[DFT-r2SCAN] Y2SiO5 (P21/c): shear modulus = 63 GPa, Young's modulus = 166 GPa [expt.: Y2SiO5 (X2, C2/c): shear modulus 47 GPa (ceramic); Y2SiO5 (phase not stated): Young's modulus 123 GPa]
[r2SCAN+rVV10] Sc-Mg-Ru compound Sc2Mg2Ru (I4/mmm): shear modulus = 39 GPa, Young's modulus = 97 GPa
[DFT-r2SCAN] K2Sc6Se6S3 (P-31m): shear modulus = 29 GPa, Young's modulus = 72 GPa
[r2SCAN+rVV10] CaLu2ZrSeS5 (P1): shear modulus = 32 GPa, Young's modulus = 78 GPa
[r2SCAN+rVV10] BeGa2GeAs4 (I-42m): shear modulus = 53 GPa, Young's modulus = 128 GPa
[r2SCAN+rVV10] rubidium indium telluride (RbIn2Te4) (C2/m): shear modulus = 9 GPa, Young's modulus = 23 GPa
[r2SCAN+U] CuMnTeO6 (C2): shear modulus = 57 GPa, Young's modulus = 150 GPa
[DFT-r2SCAN] Ti8VB18 (P6/mmm): shear modulus = 264 GPa, Young's modulus = 594 GPa
[DFT-r2SCAN] Mn-Rh-Pd-Cd compound Mn4Rh3Pd2Cd3 (P4/mmm): shear modulus = 34 GPa, Young's modulus = 92 GPa
[r2SCAN+rVV10] strontium platinum oxide (Sr2PtO3) (Imm2): shear modulus = 62 GPa, Young's modulus = 158 GPa
[r2SCAN+rVV10] sodium calcium antimonide (NaCaSb) (Pnma): shear modulus = 24 GPa, Young's modulus = 58 GPa
[DFT-r2SCAN] tungsten ruthenium nitride (W2RuN) (P-6m2): shear modulus = 187 GPa, Young's modulus = 480 GPa
[DFT-r2SCAN] lutetium protactinium nitride (LuPa3N4) (Cmmm): shear modulus = 109 GPa, Young's modulus = 281 GPa
[r2SCAN+rVV10] terbium manganese bromide (Tb7MnBr12) (R-3): shear modulus = 14 GPa, Young's modulus = 35 GPa
[r2SCAN+rVV10] MgBe2SeS2 (Imm2): shear modulus = 40 GPa, Young's modulus = 103 GPa
[r2SCAN+U] La23GdCu7AuO48 (Cm): shear modulus = 53 GPa, Young's modulus = 139 GPa